Computed values

[DFT (r2SCAN)] Ge2PBr, free-standing 2D crystal, biaxial strain ε_∥ = -1%: IP = 5.42 eV
[PBE+SOC] GeS, sheet, on the lattice of SnS: IP = 5.33 eV
[HSE06@PBE] BiSbSe2Te, free-standing 2D crystal, biaxial strain ε_∥ = +0.75%: IP = 5.86 eV
[HSE06@PBE] Sb2Se2Te, free-standing 2D crystal, biaxial strain ε_∥ = +3% (remark: doubtful): IP = 5.45 eV